Simulation summary

At the r2SCAN+rVV10 level, ThCu<sub>2</sub>Rb<sub>2</sub>Te<sub>4</sub> [C2/m] shows a V<sub>zz</sub>(Rb) of -2.08 ×10²¹ V/m², an EFG asymmetry parameter η at the Rb site of 0.03, a size of the Rb NMR quadrupolar coupling C<sub>Q</sub> of 6.72 MHz, a maximum rubidium nuclear quadrupole resonance (NQR) frequency of 3.36 MHz, a V<sub>zz</sub>(Cu) of 1.65 ×10²¹ V/m² and an EFG asymmetry parameter η at the Cu site of 0.60.
According to r²SCAN, ZnMgSeS [P3m1] has a V<sub>zz</sub>(Mg) of 0.53 ×10²¹ V/m², an EFG asymmetry parameter η at the Mg site of 0.00, a size of the Mg NMR quadrupolar coupling C<sub>Q</sub> of 2.56 MHz, a maximum magnesium nuclear quadrupole resonance (NQR) frequency of 0.769 MHz, a V<sub>zz</sub>(Zn) of -0.91 ×10²¹ V/m² and an EFG asymmetry parameter η at the Zn site of 0.00.
According to r²SCAN, kappa-Mo<sub>4</sub>Zr<sub>9</sub>O<sub>3</sub> has a V<sub>zz</sub>(O) of -1.22 ×10²¹ V/m², an EFG asymmetry parameter η at the O site of 0.59, a size of the O NMR quadrupolar coupling C<sub>Q</sub> of 0.754 MHz and a maximum oxygen nuclear quadrupole resonance (NQR) frequency of 0.213 MHz.
According to r²SCAN, La2GeNbN5 [Cmc21] has a V<sub>zz</sub>(Ge) of 9.24 ×10²¹ V/m², an EFG asymmetry parameter η at the Ge site of 0.10, a size of the Ge NMR quadrupolar coupling C<sub>Q</sub> of 43.8 MHz, a maximum germanium nuclear quadrupole resonance (NQR) frequency of 7.30 MHz, a V<sub>zz</sub>(Nb) of 4.68 ×10²¹ V/m² and an EFG asymmetry parameter η at the Nb site of 0.72.
According to r²SCAN, PbAg<sub>2</sub>Cs<sub>2</sub>F<sub>6</sub> [C2/m] has a V<sub>zz</sub>(Cs) of -3.06 ×10²¹ V/m², an EFG asymmetry parameter η at the Cs site of 0.10, a size of the Cs NMR quadrupolar coupling C<sub>Q</sub> of 0.254 MHz, a maximum cesium nuclear quadrupole resonance (NQR) frequency of 0.054 MHz, a V<sub>zz</sub>(Ag) of 15.2 ×10²¹ V/m² and an EFG asymmetry parameter η at the Ag site of 0.60.
At the r2SCAN+rVV10 level, Y9C4OI8 [Pmmn] shows a V<sub>zz</sub>(O) of -1.26 ×10²¹ V/m², an EFG asymmetry parameter η at the O site of 0.31, a size of the O NMR quadrupolar coupling C<sub>Q</sub> of 0.777 MHz and a maximum oxygen nuclear quadrupole resonance (NQR) frequency of 0.229 MHz.
At the r2SCAN+U level, SnNiF<sub>6</sub> [C2/m] shows a V<sub>zz</sub>(Ni) of 0.29 ×10²¹ V/m², an EFG asymmetry parameter η at the Ni site of 0.58, a size of the Ni NMR quadrupolar coupling C<sub>Q</sub> of 1.13 MHz, a maximum nickel nuclear quadrupole resonance (NQR) frequency of 0.593 MHz, a V<sub>zz</sub>(Sn) of -0.42 ×10²¹ V/m² and an EFG asymmetry parameter η at the Sn site of 0.85.
At the r²SCAN level, Ga<sub>3</sub>Pd<sub>4</sub>Y<sub>2</sub> [Cmce] shows a V<sub>zz</sub>(Y) of 3.58 ×10²¹ V/m² and an EFG asymmetry parameter η at the Y site of 0.04.
According to r²SCAN, Al<sub>4</sub>Ni<sub>5</sub>Zr [P4/mmm] has a V<sub>zz</sub>(Zr) of -9.10 ×10²¹ V/m², an EFG asymmetry parameter η at the Zr site of 0.00, a size of the Zr NMR quadrupolar coupling C<sub>Q</sub> of 38.7 MHz and a maximum zirconium nuclear quadrupole resonance (NQR) frequency of 11.6 MHz.
According to r2SCAN+rVV10, IrRhSr<sub>2</sub>Ge<sub>2</sub> [Ibam] has a V<sub>zz</sub>(Ge) of 1.97 ×10²¹ V/m², an EFG asymmetry parameter η at the Ge site of 0.35, a size of the Ge NMR quadrupolar coupling C<sub>Q</sub> of 9.33 MHz and a maximum germanium nuclear quadrupole resonance (NQR) frequency of 1.54 MHz.
According to r²SCAN, Ti<sub>3</sub>BBi [P6<sub>3</sub>/mmc] has a V<sub>zz</sub>(Ti) of 7.02 ×10²¹ V/m², an EFG asymmetry parameter η at the Ti site of 0.72, a size of the Ti NMR quadrupolar coupling C<sub>Q</sub> of 41.9 MHz, a maximum titanium nuclear quadrupole resonance (NQR) frequency of 8.49 MHz, a V<sub>zz</sub>(B) of 0.75 ×10²¹ V/m² and an EFG asymmetry parameter η at the B site of 0.00.
At the r2SCAN+U+rVV10 level, SnFe<sub>2</sub>RbBr<sub>8</sub> [P1] shows a V<sub>zz</sub>(Rb) of 1.54 ×10²¹ V/m², an EFG asymmetry parameter η at the Rb site of 0.85, a size of the Rb NMR quadrupolar coupling C<sub>Q</sub> of 4.97 MHz, a maximum rubidium nuclear quadrupole resonance (NQR) frequency of 2.77 MHz, a V<sub>zz</sub>(Sn) of -7.98 ×10²¹ V/m² and an EFG asymmetry parameter η at the Sn site of 0.56.
According to r²SCAN, LiPdPSe4 [I4/mcm] has a V<sub>zz</sub>(Li) of 0.01 ×10²¹ V/m², an EFG asymmetry parameter η at the Li site of 0.00, a size of the Li NMR quadrupolar coupling C<sub>Q</sub> of 0.0095 MHz, a maximum lithium nuclear quadrupole resonance (NQR) frequency of 0.0048 MHz, a V<sub>zz</sub>(P) of -1.10 ×10²¹ V/m² and an EFG asymmetry parameter η at the P site of 0.00.
According to r2SCAN+U, VOHF [P2<sub>1</sub>2<sub>1</sub>2<sub>1</sub>] has a V<sub>zz</sub>(V) of -3.45 ×10²¹ V/m², an EFG asymmetry parameter η at the V site of 0.90, a size of the V NMR quadrupolar coupling C<sub>Q</sub> of 4.34 MHz, a maximum vanadium nuclear quadrupole resonance (NQR) frequency of 0.850 MHz, a V<sub>zz</sub>(O) of 10.1 ×10²¹ V/m² and an EFG asymmetry parameter η at the O site of 0.22.
According to r²SCAN, Co<sub>2</sub>ScCP [Cmcm] has a V<sub>zz</sub>(Sc) of 3.05 ×10²¹ V/m², an EFG asymmetry parameter η at the Sc site of 0.13, a size of the Sc NMR quadrupolar coupling C<sub>Q</sub> of 16.2 MHz, a maximum scandium nuclear quadrupole resonance (NQR) frequency of 3.47 MHz, a V<sub>zz</sub>(Co) of -2.19 ×10²¹ V/m² and an EFG asymmetry parameter η at the Co site of 0.95.
At the r2SCAN+rVV10 level, TlSrScBr6 [P-31c] shows a V<sub>zz</sub>(Tl) of 1.37 ×10²¹ V/m², an EFG asymmetry parameter η at the Tl site of 0.00, a V<sub>zz</sub>(Sr) of 2.35 ×10²¹ V/m², an EFG asymmetry parameter η at the Sr site of 0.00, a size of the Sr NMR quadrupolar coupling C<sub>Q</sub> of 17.4 MHz and a maximum strontium nuclear quadrupole resonance (NQR) frequency of 2.89 MHz.